Computed values

We ran r2SCAN on the (20-1) surface of La3Pt4In7 (C2/m) and found that its vacuum work function is 3.90 eV. We ran HSE06 on O16PtSi7 (C2) and found that its calculated minimum direct band gap is 2.07 eV. We ran PBEsol on Ga11Nb18V (C2) and found that its shear modulus G is 97 GPa and its modulus of elasticity in tension is 247 GPa. When O4SnZr (Cmmm) is calculated with G₀W₀@r²SCAN, before the exciton, the calculated fundamental gap from G0W0 without electron–hole interaction is 4.38 eV. When Mg2CdSe3 (Cc) is calculated with r²SCAN+rVV10, the ionisation energy of a hydrogen-like donor is 51.7 meV, the aB* of a hydrogen-like donor is 18.7 angstrom and the total (electronic + ionic) dielectric constant ε0 for screening of a point charge is 7.5. We ran r²SCAN+U on Sc11W12MoO48 (P2/m) (remark: the magnetic order is undecided) and found that its site magnetic moment (max.) is 1.72 μ_B, its spontaneous magnetization is 0.21 T and its energy by which FM order is favored over the best competing order is 0.0 meV per magnetic atom. When a hexagonal Laves phase Be2Fe(11-23) slab is calculated with r2SCAN, the E_surf is 3.09 J/m². We ran r²SCAN+rVV10 on Ba2SrTi2O7 (I4/mmm) and found that its volume is 13.7 A^3/atom. We ran r²SCAN+U on CrCs2F6Na (R-3m) (remark: the magnetic order is undecided) and found that its site magnetic moment (max.) is 2.42 μ_B, its spontaneous magnetization is 0.21 T and its energy by which FM order is favored over the best competing order is 0.0 meV per magnetic atom. We ran r2SCAN on Cu3GeMg2 (P6_3/mmc) and found that its ΔEf is -0.21 eV atom⁻¹. We ran r2SCAN on GaGeHf (Cmcm) and found that its total magnetic moment per atom is 0.00 μB/atom. We ran r²SCAN+rVV10, averaged at 300 K on ordered In2Se0.5S2.5 (Pmmn) and found that its ⟨mh*⟩ is 0.99 m_e.